Calculated properties

Formula & Space group & System & Functional & Result \\
\hline
Sr2ZrCrO6 & P4/mmm & - & PET-OMat-S (machine-learned potential) & lowest Γ-point phonon frequency excluding acoustic modes (imaginary reported as negative) -150.2 cm-1 \\
hexagonal diamond elemental silicon & - & +3% (0001) biaxial strain & MACE-MPA-0 (machine-learned potential) & lowest Γ-point phonon frequency excluding acoustic modes (imaginary reported as negative) 150.1 cm-1 \\
hexagonal Nb-Ru compound NbRu & P$\bar{6}$m2, #187 & - & MACE-MPA-0 (machine-learned potential) & lowest Γ-point phonon frequency excluding acoustic modes (imaginary reported as negative) 53.36 cm-1 \\
Co6TaGeSi & P-6 & - & MACE-MPA-0 (machine-learned potential) & lowest Γ-point phonon frequency excluding acoustic modes (imaginary reported as negative) -44.73 cm-1 \\
trigonal Ga$_{6}$NP$_{3}$Sb$_{2}$ & P3m1, #156 & - & MACE-MPA-0 (machine-learned potential) & lowest Γ-point phonon frequency excluding acoustic modes (imaginary reported as negative) 32.10 cm-1 \\
B3 zinc monoxide & - & -1.5% (110) biaxial strain & LDA & lowest Γ-point phonon frequency excluding acoustic modes (imaginary reported as negative) 426.9 cm-1 \\
hcp Re & P63/mmc & - & GGA-PBEsol & lowest Γ-point phonon frequency excluding acoustic modes (imaginary reported as negative) 84.03 cm-1 \\
CuSrH3 & Pm-3m & - & GGA-PBEsol & lowest Γ-point phonon frequency excluding acoustic modes (imaginary reported as negative) 115.8 cm-1 \\
diarsenic tritelluride (As$_{2}$Te$_{3}$) & - & atomically thin sheet, +1.5% uniaxial strain along the shortest lattice vector, other dimensions fixed & PET-MAD-S 1.6+D3(BJ) (machine-learned potential) & lowest Γ-point phonon frequency excluding acoustic modes (imaginary reported as negative) 25.68 cm-1 \\
tetragonal magnesium tantalum niobium oxide MgTaNbO$_{6}$ & P$\bar{4}$2$_{1}$m, #113 & - & r²SCAN & lowest Γ-point phonon frequency excluding acoustic modes (imaginary reported as negative) -66.08 cm-1; mean electronic dielectric constant ε$_{∞}$ 5.037; static refractive index n(0) averaged over directions 2.244; n$_{e}$ − n$_{o}$ 0.098 \\
trigonal Pb$_{2}$MgS$_{2}$Se & P$\bar{3}$m1, #164 & +3% (0001) biaxial strain & GGA-PBEsol & lowest Γ-point phonon frequency excluding acoustic modes (imaginary reported as negative) 48.75 cm-1 \\
cubic SiTi & Fm$\bar{3}$m, #225 & -1.5% (001) biaxial strain & GGA-PBE & lowest Γ-point phonon frequency excluding acoustic modes (imaginary reported as negative) 386.0 cm-1 \\
CuAu-ordered Al$_{0.5}$In$_{0.5}$As & - & ε = +1.6% along [110], all other strain components zero & PET-OMAD-S (machine-learned potential) & lowest Γ-point phonon frequency excluding acoustic modes (imaginary reported as negative) 64.12 cm-1 \\
monoclinic ordered HgS$_{0.25}$Se$_{0.75}$ & Pm, #6 & - & PET-MAD-S 1.6+D3(BJ) (machine-learned potential) & lowest Γ-point phonon frequency excluding acoustic modes (imaginary reported as negative) 15.01 cm-1 \\
tetragonal GaBP$_{2}$ & P$\bar{4}$m2, #115 & - & GGA-PBE & lowest Γ-point phonon frequency excluding acoustic modes (imaginary reported as negative) 167.8 cm-1 \\
tetragonal manganese cobalt gallium nitride Mn$_{2}$CoGaN & P4/mmm, #123 & - & PET-OMat-S (machine-learned potential) & lowest Γ-point phonon frequency excluding acoustic modes (imaginary reported as negative) 98.39 cm-1 \\
A15 Ti$_{3}$Au & - & +1.6% (001) biaxial strain & vdW-DF-C09 & lowest Γ-point phonon frequency excluding acoustic modes (imaginary reported as negative) 101.2 cm-1 \\
monoclinic SiGeN$_{2}$O & P2$_{1}$, #4 & +2% (100) biaxial strain & GGA-PBEsol & lowest Γ-point phonon frequency excluding acoustic modes (imaginary reported as negative) 149.9 cm-1; mean electronic dielectric constant ε$_{∞}$ 3.706; static refractive index n(0) averaged over directions 1.925 \\
trigonal Pb$_{3}$Ge$_{2}$Si & P3m1, #156 & - & LDA & lowest Γ-point phonon frequency excluding acoustic modes (imaginary reported as negative) 31.33 cm-1 \\
ReO3-type tungstia & - & +3% (001) biaxial strain & PET-OMat-S (machine-learned potential) & lowest Γ-point phonon frequency excluding acoustic modes (imaginary reported as negative) -237.8 cm-1 \\
cubic perovskite potassium tin triiodide & - & under 8 GPa pressure & PET-MAD-S 1.6 (machine-learned potential) & lowest Γ-point phonon frequency excluding acoustic modes (imaginary reported as negative) 13.58 cm-1 \\
cubic Pt-Ta-Ru compound PtTaRu$_{2}$ & Fm$\bar{3}$m, #225 & - & GGA-PBEsol & lowest Γ-point phonon frequency excluding acoustic modes (imaginary reported as negative) 113.3 cm-1 \\
tetragonal niobium monophosphide (NbP) & I4$_{1}$md, #109 & +1% (001) biaxial strain & GGA-PBE & lowest Γ-point phonon frequency excluding acoustic modes (imaginary reported as negative) 173.9 cm-1 \\
MoSi2C3 & P3m1 & - & PET-MAD-S 1.6 (machine-learned potential) & lowest Γ-point phonon frequency excluding acoustic modes (imaginary reported as negative) 77.97 cm-1 \\
Cs6OI4 & R-3c & - & GGA-PBE & lowest Γ-point phonon frequency excluding acoustic modes (imaginary reported as negative) 14.84 cm-1 \\
hexagonal tungsten monophosphide (WP) & P$\bar{6}$m2, #187 & (0001) biaxial strain, ε$_{∥}$ = +3%, ε$_{⊥}$ = 0 & PET-OMat-S (machine-learned potential) & lowest Γ-point phonon frequency excluding acoustic modes (imaginary reported as negative) 309.9 cm-1 \\
Sc2CrN2O2 & P-6m2 & - & MACE-MPA-0 (machine-learned potential) & lowest Γ-point phonon frequency excluding acoustic modes (imaginary reported as negative) -156.1 cm-1 \\
orthorhombic ordered Ge$_{0.125}$Si$_{0.875}$ & Amm2, #38 & lattice fixed to that of SnSi$_{7}$ & r²SCAN & lowest Γ-point phonon frequency excluding acoustic modes (imaginary reported as negative) 103.7 cm-1 \\
rhombohedral PbZnSeTe & R3m, #160 & - & PBE+D3(BJ) & lowest Γ-point phonon frequency excluding acoustic modes (imaginary reported as negative) 22.68 cm-1 \\
tetragonal ordered Sc$_{0.5}$In$_{0.5}$N & P4/mmm, #123 & under uniaxial strain of +1% in the [001] direction & PBE+D3(BJ)-ATM & lowest Γ-point phonon frequency excluding acoustic modes (imaginary reported as negative) 150.2 cm-1 \\
monoclinic scandium orthoaluminate (ScAlO$_{3}$) & C2/m, #12 & -0.8% (001) biaxial strain & GGA-PBEsol & lowest Γ-point phonon frequency excluding acoustic modes (imaginary reported as negative) 108.4 cm-1; mean electronic dielectric constant ε$_{∞}$ 3.813; static refractive index n(0) averaged over directions 1.953 \\
cubic potassium metatantalate & - & -3% (001) biaxial strain & PET-OMat-S (machine-learned potential) & lowest Γ-point phonon frequency excluding acoustic modes (imaginary reported as negative) -178.6 cm-1 \\